Within PW91, the (010) surface plane of CdMgO4Zn2 (Amm2) (film 8.0 angstroms in thickness) is found to have a work function of 5.05 eV. Within r2SCAN, the (001) surface plane of Mo (film 9.5 angstroms in thickness) is found to have a work function of 3.77 eV. Measurements on it find a work function of 4.53 eV (bcc, single crystal, (001) face). Within rVV10, a two-dimensional crystal of MoO5V (P4/n) (2 ML) is found to have a work function of 6.04 eV. A (10-10)-oriented film of NNb (around 10 Å in thickness) was studied in RPBE, where its work function equals 3.47 eV. Within LDA, a two-dimensional crystal of Fe2SSe (P4mm) (3 ML) (remark: doubtful) is found to have a work function of 5.06 eV. A (100)-oriented film of NiSi (ca. 8 Å thick, outermost silicon exchanged for aluminum) was studied in LDA, where its work function equals 4.18 eV. The (100) surface plane of AuSe2Tl (I-4m2) (film 9.2 angstroms in thickness) was studied in LDA, where its work function equals 4.90 eV. Within PBEsol, the (11-20) surface plane of CNTaTi (R3m) (film 6.1 angstroms in thickness) is found to have a work function of 3.91 eV. Within r2SCAN, the (100) surface plane of CaN2 (I4/mmm) (film 3.5 angstroms in thickness) is found to have a work function of 2.83 eV. A (100)-oriented film of Pd3Pt2 (around 8 Å thick, {211} surface in the parent cubic setting) was studied in PBEsol, where its work function equals 5.32 eV. Within LDA, the (110) surface plane of CrN2Ti (P4/mmm) (film 8.4 angstroms in thickness) is found to have a work function of 3.78 eV. Within PBEsol, the (001) surface of rock-salt TiN (Fm-3m) (8.5 Å film) is found to have a work function of 3.01 eV. Measurements on TiN (Fm-3m) find a work function of 4.5 eV (approximate value).